{"compound": "hexagonal YZnGe", "space_group": "P6_3/mmc, no. 194", "system": "(10-10) surface, outermost layer 0.5 Y (out of 2 Y), subsurface Zn (out of ZnGe), Ge (out of ZnGe), 1.5 Y (out of 2 Y) and ZnGe", "method": "r2SCAN", "out-of-plane displacement of outer yttrium atoms (positive away from the slab centre) [Å]": -0.27}
{"compound": "monoclinic BaCaCoN2", "space_group": "C2/m, no. 12", "system": "(100) surface, outermost layer N, subsurface Ba", "method": "r2SCAN", "remark": "The ionisation energy lies outside the usual range, so it may be wrong", "out-of-plane displacement of outer nitrogen atoms (positive away from the slab centre) [Å]": -1.08}
{"compound": "VS", "space_group": "Cmcm", "system": "(010) surface, ending in S over 2 V", "method": "r2SCAN", "out-of-plane displacement of outer sulfur atoms (positive away from the slab centre) [Å]": 0.00}
{"compound": "triclinic NaP15", "space_group": "P-1, no. 2", "system": "(1-10) surface, outermost layer a half layer of P, subsurface 2 P, 2 P, P, a half layer of P and 2 P", "method": "r2SCAN+rVV10", "out-of-plane displacement of outer phosphorus atoms (positive away from the slab centre) [Å]": 0.13}
{"compound": "GaAlP2", "space_group": "P-4m2", "system": "(001) surface, ending in half a plane of Ga over P", "method": "r2SCAN", "out-of-plane displacement of outer gallium atoms (positive away from the slab centre) [Å]": -1.12}
{"compound": "tetragonal ScZrMoO6", "space_group": "P4_2nm, no. 102", "system": "(110) surface, outermost layer O, subsurface 2 O", "method": "r2SCAN+U", "out-of-plane displacement of outer oxygen atoms (positive away from the slab centre) [Å]": 0.09}
{"compound": "Al2(SeO3)3", "space_group": "P63/m", "system": "(10-11) surface, ending in half a plane of O over Se", "method": "r2SCAN", "out-of-plane displacement of outer oxygen atoms (positive away from the slab centre) [Å]": 0.05}
{"compound": "tetragonal ZrVO4", "space_group": "I4_1/a, no. 88", "system": "(112) surface, outermost layer O, subsurface 2 O", "method": "r2SCAN+U", "out-of-plane displacement of outer oxygen atoms (positive away from the slab centre) [Å]": -0.04}
{"compound": "alpha-PdBi2", "system": "(010) surface, outermost layer PdBi2, subsurface PdBi2", "method": "r2SCAN", "out-of-plane displacement of outer palladium atoms (positive away from the slab centre) [Å]": -0.21}
{"compound": "monoclinic Ti5TaC5", "space_group": "C2/m, no. 12", "system": "(001) surface, outermost layer a half layer of Ti, subsurface TiC", "method": "r2SCAN", "out-of-plane displacement of outer titanium atoms (positive away from the slab centre) [Å]": -0.19}
{"compound": "kappa-Zr9Mo4B", "system": "(10-10) surface, outermost layer 2 Zr, subsurface 2 Zr and B", "method": "r2SCAN", "out-of-plane displacement of outer zirconium atoms (positive away from the slab centre) [Å]": -0.25}
{"compound": "hexagonal Hf5NiSn3", "space_group": "P6_3/mcm, no. 193", "system": "(10-10) surface, outermost layer Sn, subsurface Hf", "method": "r2SCAN", "out-of-plane displacement of outer tin atoms (positive away from the slab centre) [Å]": 0.04}
{"compound": "Ba4Ga2O7", "space_group": "P21/c", "system": "(010) surface, ending in Ba over Ba2O", "method": "r2SCAN", "out-of-plane displacement of outer barium atoms (positive away from the slab centre) [Å]": -0.18}
{"compound": "rhombohedral Ti4C3N", "space_group": "R-3m, no. 166", "system": "(01-18) surface, outermost layer Ti4C3N, subsurface Ti4C3N", "method": "r2SCAN", "out-of-plane displacement of outer carbon atoms (positive away from the slab centre) [Å]": 0.03, "out-of-plane displacement of outer nitrogen atoms (positive away from the slab centre) [Å]": -0.05}
{"compound": "D022 NbAl3", "system": "(112) surface, outermost layer NbAl3, subsurface NbAl3", "method": "r2SCAN", "out-of-plane displacement of outer niobium atoms (positive away from the slab centre) [Å]": -0.07}
{"compound": "orthorhombic Y3Ir2Ge3", "space_group": "Cmcm, no. 63", "system": "(100) surface, outermost layer Y3Ir2Ge3, subsurface Y3Ir2Ge3", "method": "r2SCAN", "out-of-plane displacement of outer iridium atoms (positive away from the slab centre) [Å]": -0.05}